Calculated properties

Within B3LYP-D4/C-PCM, the first intermediate in the aqueous cleavage of the Si-Ge bond of Si(GeH3)(OH)2-GeH3 (a cluster model of SiGe) by HF with HCl (3 further explicit waters, etchant at 1 mol/L, its parts already together, associative path; at this point: adduct) is found to have an angle between the new bond and the bond to the leaving group of 95 degrees.